r2SCAN+U+rVV10 gives FeCs₄SbCl₁₂ (P4/mmm) an average Bader volume of Cs of 35.2 Å^3, an average Bader volume of Fe of 9.3 Å^3, an average Bader volume of Sb of 12.2 Å^3 and an average Bader volume of Cl of 30.6 Å^3.
DFT (r2SCAN) gives Y2Ag5Zn5 (Pmmm) an average Bader volume of Y of 17.1 Å^3, an average Bader volume of Ag of 20.3 Å^3 and an average Bader volume of Zn of 16.8 Å^3.
DFT (r2SCAN) gives AgZn3 (Imm2) an average Bader volume of Ag of 17.3 Å^3 and an average Bader volume of Zn of 14.0 Å^3.
DFT (r2SCAN) gives α-MnAs (P63/mmc) an average Bader volume of Mn of 11.6 Å^3 and an average Bader volume of As of 23.1 Å^3.
DFT (r2SCAN) gives Mn₆NbTi₅ (Immm) an average Bader volume of Ti of 10.2 Å^3, an average Bader volume of Nb of 15.2 Å^3 and an average Bader volume of Mn of 16.4 Å^3.
r2SCAN+U gives UPbTl₂Br₈ (P1̄) an average Bader volume of Tl of 34.0 Å^3, an average Bader volume of Pb of 26.2 Å^3, an average Bader volume of U of 20.3 Å^3 and an average Bader volume of Br of 41.2 Å^3.
DFT (r2SCAN) gives Zn₄HfSc₅ (P4/mmm) an average Bader volume of Sc of 12.6 Å^3, an average Bader volume of Hf of 32.6 Å^3 and an average Bader volume of Zn of 24.7 Å^3.
DFT (r2SCAN) gives Fe2Co (C2/m) an average Bader volume of Fe of 11.4 Å^3 and an average Bader volume of Co of 11.7 Å^3.